Computed values

| Compound | Case | Functional | Remark | Log10 of the uptake rate on oxidised Cu over that on SiO2 (150 °C) | Log10 of the uptake rate on oxidised Cu over that on SiO2 (250 °C) |
|---|---|---|---|---|---|
| model native CuO_x surface (Cu2O(100), 5.6 bridge-bonded OH per nm²) relative to an amorphous SiO2 surface (4.1 OH per nm²) | initial uptake of dicarbonyl(cyclopentadienyl)(ethyl)ruthenium with no inhibitor, precursor pressure of 10 Pa | transition-state theory on HSE06-D3(BJ)//r2SCAN+rVV10 (no better than guessing on published processes) | r2SCAN+rVV10 missed its lab check on sticking probabilities; first steps on ideal surfaces, not a film's selectivity; one patch of a glass that a learned potential made; the slab has a lower form; this approach missed its lab check on selectivity; uptake on SiO2 is rough; uptake on oxidised Cu may be too high | -5.2 | -4.5 |